{"formula": "Hg3In2Se6", "sg": "R3", "xc": "r2SCAN+rVV10", "formation energy per atom [eV atom⁻¹]": -0.43}
{"formula": "Sr8Hf7VN16", "sg": "C2/m", "case": "(11-1) surface", "xc": "r²SCAN", "remark": "may be polar", "specific surface energy [J m⁻²]": 1.02}
{"formula": "AgInTe2", "sg": "I-42d, #122", "case": "(100)-oriented surface", "xc": "r2SCAN+rVV10", "remark": "perhaps lowered by a distortion", "specific surface energy [J m⁻²]": 0.46}
{"formula": "NaSmO2", "sg": "R-3m", "case": "elements: metals", "xc": "r²SCAN", "lowest energy change on exchanging the positions of two dissimilar atoms [eV]": 0.51}
{"formula": "Sr2NiH5", "sg": "I4mm", "xc": "r2SCAN+rVV10", "average volume per atom [Å3/atom]": 12.7}
{"formula": "Pb2V3O9", "sg": "Cc, #9", "xc": "r2SCAN+U", "ρ_calc [g/cm3]": 6.17, "energy above the convex hull of competing phases [meV per atom]": 5}
{"formula": "Pd3Ag2", "sg": "R-3m, #166", "xc": "r²SCAN", "formation energy per atom [eV atom⁻¹]": -0.02}
{"formula": "Ni3Ga", "sg": "P63/mmc, #194", "xc": "r²SCAN", "average volume per atom [Å3/atom]": 11.1}
{"formula": "Ir7WN16", "sg": "P1, #1", "xc": "HSE", "calculated electronic band gap [eV]": 0.41}
{"formula": "PuMoC2", "sg": "Pnma, #62", "xc": "r²SCAN", "formation energy per atom [eV atom⁻¹]": -0.28}
{"formula": "MgTi4Co5", "sg": "P4/mmm, #123", "xc": "r2SCAN+rVV10", "ρ_calc [g/cm3]": 6.37, "energy above the convex hull of competing phases [meV per atom]": 12, "cohesive energy (E_coh) [eV atom⁻¹]": 4.96, "Fermi-level density of states [per eV per atom]": 0.46}
{"formula": "AgCuHgSnSe4", "sg": "I-4, #82", "case": "(123)-oriented surface", "xc": "r²SCAN", "specific surface energy [J m⁻²]": 0.37}
{"formula": "TbPt2Cu3", "sg": "P6/mmm, #191", "xc": "r²SCAN", "B0 [GPa]": 157}
{"formula": "BaS2", "sg": "C2/c, #15", "xc": "an optimally tuned hybrid (PBE-based)", "tuned short-range exact-exchange admixture [%]": 41.6, "spread of the Wannier function used for tuning [Å²]": 4.53}
{"formula": "Y3GaTe2", "sg": "C2/m, #12", "case": "neutral missing tellurium atom (V_Te)", "xc": "r2SCAN+rVV10", "change in net magnetic moment per vacancy [μ_B]": 0.00}
{"formula": "Li2ZnSnS4", "sg": "Pmn21, #31", "xc": "r2SCAN+rVV10", "average volume per atom [Å3/atom]": 21.0}